With DFT-r2SCAN, we obtain for As on Ga's site near the interface of Al2O3 on As-terminated GaAs(001) (8.1 Å into the GaAs from interface 2, the lower As-terminated (001) face of GaAs against Al2O3, at a site bonded to 4 As) (remark: one site in one model; the same calculation in HSE06 missed its lab check) a +2/+1 CTL relative to the GaAs VBM of 0.07 eV and a +1/0 CTL relative to the GaAs VBM of 0.44 eV.
With HISS, we obtain for near-interfacial arsenic vacancy in the HfO2/GaAs(110) system (IF 1, upper (110) GaAs face against HfO2, depth 0.9 Å in GaAs, NN: 3 Ga, 1 Hf) (remark: one site in one model; includes a wider rearrangement of the stack; not converged with the cell's size; the same calculation in HSE06 missed its lab check) a +1/-1 CTL relative to the GaAs VBM of 0.89 eV.
With HISS, we obtain for interstitial H near the interface of pseudomorphic Al0.25Ga0.75As on GaAs(001) (5.7 Å into the GaAs from interface 1, bonded to 1 As + 1 Ga at charge +1, bonded to 1 Ga at charge -1) (remark: one site in one model; a metastable level in HSE06; its depth differs with its charge; the same calculation in HSE06 missed its lab check) a 0/-1 CTL relative to the GaAs VBM of 0.62 eV.
Calculations on an H interstitial near the interface of pseudomorphic In0.5Ga0.5P with GaAs(001) (interface 1, 4.2 Å into the GaAs, charge-dependent bonding: 1 As + 1 Ga (q = +1), 1 Ga (q = -1)) with DFT-HSE06 (remark: one site in one model; a metastable level; its depth differs with its charge; this method missed its lab check) yield a 0/-1 CTL relative to the GaAs VBM of 0.41 eV, a depth of the (0/-1) level below the GaAs conduction band minimum of 0.84 eV, a 0/-1 CTL relative to the In0.5Ga0.5P VBM of 0.76 eV and a depth of the (0/-1) level below the In0.5Ga0.5P conduction band minimum of 1.00 eV.